[PBEsol+D3] Bi2Sb2SeTe5 (P-1), Pb substituting for Bi, 1 in 6 (remark: doubtful: it includes the strain energy of another functional's geometry): substitutional energy = 0.01 eV
[PBE] CoNiSi2 (Pmn21), (010) surface, 10.4 Å film: work function φ = 4.91 eV
[PBE] rhombohedral InGaZnO4 (indium gallium zinc oxide) (R3m), (11-20) surface plane, t_film = 8.4 Å: γ_surf = 0.97 J m⁻²
[LDA] orthorhombic WMoSSe3 (Pmn21), 2D sheet, 2 layers thick: orientationally averaged effective hole mass (harmonic average) = 1.221 m₀
[PBE] pyrite platinum diphosphide (001), t_film = 11.4 Å (remark: doubtful: it includes the strain energy of another functional's geometry): γ_surf = 1.43 J m⁻²
[PBEsol] rutile-type zirconium oxide (001) (P42/mnm), t_film = 8.1 Å: ionization potential = 5.18 eV
[PBEsol] rhombohedral MgSiN2 (magnesium silicon nitride) (R-3m), (11-20) surface plane, t_film = 5.7 Å: ionization potential = 4.68 eV
[PET-OMat-S (machine-learned potential)] β-tin Si (I41/amd), (001) surface, 7.9 Å film: γ_surf = 0.76 J m⁻²; vs experiment: Si (Fd-3m): surface energy = 1.24 J/m²
[PW91] Ta3In5 (Im-3m) (remark: doubtful: it includes the strain energy of another functional's geometry): enthalpy of mixing ΔH_mix with respect to pure Im-3m tantalum and Im-3m indium = 474.4 meV atom⁻¹
[PBEsol] TlBi (F-43m), (110) surface, 4.8 Å film: γ_surf = 0.22 J m⁻²
[LDA] MgCdZn6O8 (Cm): orientationally averaged effective hole mass (harmonic average) = 0.614 m₀, mixing enthalpy with respect to Pm CdZn3O4 and Pm MgZn3O4 = 2.001 meV atom⁻¹
[PBE+D3] rhombohedral BiSbI6 (R3), 2D sheet, 1-layer-thick film: ionization potential = 6.20 eV
[vdW-DF2] monoclinic CuCrBr4 (P2/m), 2D sheet, 2 layers thick: theoretical bandgap energy = 0.00 eV
[PBE] InGa4As3Sb2 (Imm2), (010) surface, 6.4 Å film: nearest-neighbor distance averaged over all atoms = 2.571 Å, film thickness measured between the outermost atomic centers = 5.018 Å, minimum interatomic distance = 2.487 Å
[PBEsol] HfZr3Pt4Ge4 (P-43m): theoretical bandgap energy = 1.20 eV
[SevenNet-0 (machine-learned potential)] In6PAs5 (C222), neutral P-on-In antisite (next to 3 As and 1 P), 24-atom cell, from the pure elements: energy of formation = 1.23 eV